| crystal | symmetry | system | expt. | method | result |
|---|---|---|---|---|---|
| Mo3TeS5(100) | Cmc21, No. 36 | - | - | r2SCAN+rVV10 | surface energy 1.5 J/m² |
| Eu2NiN | Cmcm, No. 63 | - | - | DFT-r2SCAN | bulk modulus 64 GPa |
| CaGeF6 | R-3, No. 148 | - | - | DFT-HSE06 | calculated band gap 9.0 eV |
| CsNaSnSi5As4P2 | P21/m | - | - | DFT-r2SCAN | volume 28 Å³ per atom |
| Mg9Zn10SnTe20 | I-4 | - | - | DFT-r2SCAN | shear modulus 13 GPa; Young's modulus 34 GPa |
| TlCu2VO5 | P4mm | - | - | r2SCAN+U+rVV10 | density 5.92 g/cm³; energy above competing phases 127 meV/atom |
| Sr3P2H4 | C2/m, No. 12 | - | - | the study of doping limits (r2SCAN+rVV10, against HSE06's band edges) | p-type doping limit above the valence-band top 0.45 eV; n-type doping limit below the conduction-band bottom 0.37 eV; lower doping limit 0.37 eV |
| In2Mo2N3 | P-6m2, No. 187 | - | - | r2SCAN+rVV10 | magnetic moment 0.0 μB per atom |
| Ca6FeCr5O24 | I-4m2, No. 119 | - | - | r2SCAN+U | volume 14 Å³ per atom |
| RuTaO4 | P-421m | neutral O vacancy | - | DFT-r2SCAN | change of the net moment by a vacancy 0.00 μB |
| CsLa3Ir3Si10 | Cmcm | - | - | DFT-r2SCAN | magnetic moment 0.0 μB per atom |
| MoSi2N4 | R3m, No. 160 | - | MoSi2N4 (P-6m2): band gap 1.94 eV (film, 2D layer grown by CVD) | DFT-HSE06 | calculated band gap 2.5 eV |